First-principles data

| Compound | System | Functional | Remark | E_seg relative to a substitutional site in bulk Ru (negative if bound) [eV] |
|---|---|---|---|---|
| Ti at the [0001] Σ13 (31-40) symmetric tilt grain boundary in hcp Ru | substitutional at the most compressed Ru site, one solute per 0.83 nm² | r²SCAN | this method missed its lab check | -0.33 |